Calculated properties

[r2SCAN meta-GGA] Ga2AsBi [R3m], Sn_As, 1 of 13 replaced: density of states within about 0.4 eV of the Fermi level = 0.093 states/eV per atom
[WC] Ta5Nb (100) [P2/m], 11.3 Å thick film (remark: doubtful: it includes the strain energy of another functional's geometry): surface energy = 2.9 J/m2
[DFT (PBEsol)] orthorhombic platinum monosilicide (001), 5.9 Å thick film: mean distance to the nearest neighbour = 2.403 Å, distance between the film's outermost nuclei = 4.843 Å, shortest distance between two atoms = 2.379 Å
[r2SCAN meta-GGA] ordered Si0.5Ge2.5N4 [Pm], O_N (site 5 of 8), 1 of 16 replaced (remark: doubtful): net spin moment of the cell = 0.111 μB, largest spin moment on one atom = 0.012 μB
[DFT (PBEsol)] TiNbSi2 [Immm], (010) surface, 8.9 Å film: mean distance to the nearest neighbour = 2.569 Å, distance between the film's outermost nuclei = 6.693 Å, shortest distance between two atoms = 2.548 Å
[DFT (PBEsol)] fluorite-type titanium dihydride (111), 23.0 Å thick film: density of states within about 0.2 eV of the Fermi level = 0.649 states/eV per atom
[PET-OMAD-S+D3(BJ) (machine-learned potential)] SnSi5C6 [P3m1], neutral C vacancy (site 5 of 6), 48-atom cell, from the pure elements: formation energy = 3.3 eV
[DFT (PBEsol)] ZrOs2 (10-10) [P63/mmc], 9.0 Å thick film: density of states within about 0.2 eV of the Fermi level = 1.153 states/eV per atom
[DFT-LDA] WMo2 [Fmmm]: density of states within about 0.2 eV of the Fermi level = 0.584 states/eV per atom
[DFT-LDA] ordered Mg0.5Zn0.5O (11-20) [P-6m2], 3.5 Å thick film: surface energy = 1.5 J/m2
[PBE0@PBE] HfSi3O8 [Immm]: theoretical band gap = 6.4 eV
[DFT (PBE)] CoNiGe2 (100) [Pmn21], 5.1 Å thick film: surface energy = 1.6 J/m2
[DFT (PBEsol)] RuPtCoAl3 [P4mm]: density of states within about 0.4 eV of the Fermi level = 0.394 states/eV per atom, largest spin moment on one atom = 0.264 μB
[DFT (PBE)] TaMoCN (11-20) [P3m1], 5.9 Å thick film: mean distance to the nearest neighbour = 2.073 Å, distance between the film's outermost nuclei = 4.188 Å, shortest distance between two atoms = 2.024 Å
[r2SCAN meta-GGA] Co8IrAg2Cu [Pm]: density of states within about 0.4 eV of the Fermi level = 0.804 states/eV per atom, spin polarisation near the Fermi level = -57.71 %, largest spin moment on one atom = 2.011 μB
[HSE03] CaBiS2F [P4/nmm], 2D slab, N = 2 layers: ionization potential = 5.1 eV
[DFT (PBE)] IrO2 [Cmmm], neutral O vacancy (site 1 of 2), under +1% of biaxial strain in the (110) plane, 24-atom cell: density of states within about 0.4 eV of the Fermi level = 0.502 states/eV per atom
[DFT (PBE)] ScTlMo2O8 [P-3m1]: theoretical widest gap near the Fermi level = 3.485 eV, theoretical gap between filled and empty levels = 3.485 eV
[DFT (PBEsol)] B1 cadmium(II) sulfide (001), 10.8 Å thick film: theoretical band gap = 0.3 eV [observed: bulk CdS (greenockite, P63mc): band gap 2.4 eV]
[r2SCAN+rVV10] ordered Sn0.5Ge0.5N (010) [Ima2], 11.5 Å thick film (remark: doubtful: it includes the strain energy of another functional's geometry): surface energy = 1.4 J/m2
[HSE06@PBE] caesium hexafluorosilicate [Fm-3m]: theoretical band gap = 9.4 eV
[r2SCAN meta-GGA] HfTi2N3 [P-3m1], Zr_Hf, 1 of 4 replaced: lattice constant a = 3.087 Å, lattice constant c = 7.474 Å, mean distance from the doped site to its 6 nearest neighbours = 2.241 Å, change in volume per atom = 0.324 %
[DFT (PBE)] TiHfGe2Si2 [F222]: density of states within about 0.4 eV of the Fermi level = 0.355 states/eV per atom
[DFT (PBEsol)] CrFeSb2 [P-3m1]: lattice constant a = 3.938 Å, lattice constant c = 5.287 Å, density = 8.216 g/cm³, mean distance to the nearest neighbour = 2.590 Å, shortest distance between two atoms = 2.572 Å
[DFT-LDA] praseodymium [P63/mmc]: theoretical band gap = 0.0 eV [observed: Pr (phase not stated): band gap 0 eV (metallic, no gap)]
[rev-vdW-DF2] MgGeP2 [I-42d], (110) surface, 4.1 Å film: theoretical band gap = 1.4 eV [observed: bulk MgGeP2 (sphalerite, F-43m): band gap 2.0 eV]
[DFT-LDA] Ti2InN MAX phase: lattice constant a = 3.028 Å, lattice constant c = 13.74 Å [observed: a = 3.07, c = 13.97 Å (hexagonal)]
[DFT-LDA] Ga2CO [P3m1], Ga_i⁰, 36-site supercell, all Δμ = 0 relative to the elemental phases (remark: doubtful: it includes the strain energy of another functional's geometry): formation energy = 1.3 eV
[DFT (PBE)] indium gallium zinc oxide [R3m], Va_In⁰, 28-site supercell, all Δμ = 0 relative to the elemental phases (remark: doubtful: it includes the strain energy of another functional's geometry): formation energy = 8.2 eV
[DFT (PBE)] hexagonal rhenium diboride (10-10), 5.0 Å thick film: theoretical band gap = 0.0 eV
[DFT (PBEsol)] α-disodium disulfide (10-10), 11.0 Å thick film: electron affinity = 3.6 eV
[PET-OMAD-S (machine-learned potential)] ordered In0.6Al0.4As (100) [Imm2], 8.4 Å thick film: surface energy = 0.6 J/m2